Computed values

Ru2WSi (P4/mmm) / DFT-r2SCAN (remark: metallic, and in good metals electrons carry most of the heat) / bulk over shear modulus: 1.97 / longitudinal sound speed: 6.41 km/s / transverse sound speed: 3.53 km/s / mean sound speed: 3.93 km/s / Debye temperature: 492 K / minimum lattice thermal conductivity: 1.3 W/(m K)
Y2Ni2Si (C2/c) / DFT-r2SCAN (remark: metallic, and in good metals electrons carry most of the heat) / bulk over shear modulus: 2.74 / longitudinal sound speed: 5.08 km/s / transverse sound speed: 2.51 km/s / mean sound speed: 2.82 km/s / Debye temperature: 322 K / minimum lattice thermal conductivity: 0.83 W/(m K)
La2Ru2Sn (C2/c) / DFT-r2SCAN (remark: metallic, and in good metals electrons carry most of the heat) / bulk over shear modulus: 3.27 / longitudinal sound speed: 3.87 km/s / transverse sound speed: 1.80 km/s / mean sound speed: 2.03 km/s / Debye temperature: 210 K / minimum lattice thermal conductivity: 0.50 W/(m K)
SiSe2F5 (C2/m) / r2SCAN+rVV10 (remark: metallic, and in good metals electrons carry most of the heat) / bulk over shear modulus: 2.10 / longitudinal sound speed: 4.16 km/s / transverse sound speed: 2.25 km/s / mean sound speed: 2.51 km/s / Debye temperature: 300 K / minimum lattice thermal conductivity: 0.78 W/(m K)